DFT results

1. hcp Ru (P63/mmc), Ir on Ru's site: PBEsol (remark: this method missed its lab check) hydrostatic strain-induced shift in formation energy at ΔV/V = -1.5% 23 meV, hydrostatic strain-induced shift in formation energy at ΔV/V = +1.5% -20 meV, change in defect formation energy at -2% biaxial strain in the (001) plane 43 meV, change in defect formation energy at +2% biaxial strain in the (001) plane -28 meV, ΔEf at -1% strain under uniaxial stress along [100] 7 meV, ΔEf at +1% strain under uniaxial stress along [100] -6 meV
2. α-quartz O₂Si (P3₂21, #154), vacancy-lithium pair (V_Si–Liᵢ), in its lowest form at each charge: HSE06 (remark: the supercell may bias an open shell's anisotropy; not checked against measurements) formation energy relative to the unstrained crystal at -1.5% hydrostatic volume strain, charge -2, Fermi energy at the valence band edge 37 meV, formation energy relative to the unstrained crystal at +1.5% hydrostatic volume strain, charge -2, Fermi energy at the valence band edge -46 meV, change in defect formation energy at -2% biaxial strain in the (001) plane for charge state -2, with the Fermi level at the VBM 172 meV, change in defect formation energy at -1% strain under uniaxial stress along [100] for charge state -2, most favorable orientation, Fermi level at the VBM 9 meV, change in defect formation energy at +1% strain under uniaxial stress along [100] for charge state -2, most favorable orientation, Fermi level at the VBM -122 meV
3. anatase O₂Ti (I4₁/amd, #141), nickel dopant on a titanium site (Ni_Ti), in its lowest form at each charge: HSE06 (remark: the supercell may bias an open shell's anisotropy; not checked against measurements) formation energy relative to the unstrained crystal at -1.5% hydrostatic volume strain, charge -2, Fermi energy at the valence band edge 52 meV, change in defect formation energy at -2% biaxial strain in the (001) plane for charge state -2, with the Fermi level at the VBM 354 meV, formation energy relative to the unstrained crystal at -1% strain under [100] uniaxial stress, charge -2, Fermi energy at the valence band edge 77 meV
4. α-Al2O3 (R-3c), F on O's site, in its lowest form at each charge: HSE06 (remark: not checked against measurements) formation energy relative to the unstrained crystal at -1.5% hydrostatic volume strain, charge +1, Fermi energy at the valence band edge 41 meV, formation energy relative to the unstrained crystal at +1.5% hydrostatic volume strain, charge +1, Fermi energy at the valence band edge -42 meV, change in defect formation energy at -2% biaxial strain in the (001) plane for charge state +1, with the Fermi level at the VBM 129 meV, change in defect formation energy at +2% biaxial strain in the (001) plane for charge state +1, with the Fermi level at the VBM 72 meV, change in defect formation energy at -1% strain under uniaxial stress along [100] for charge state +1, most favorable orientation, Fermi level at the VBM 13 meV, change in defect formation energy at +1% strain under uniaxial stress along [100] for charge state +1, most favorable orientation, Fermi level at the VBM -10 meV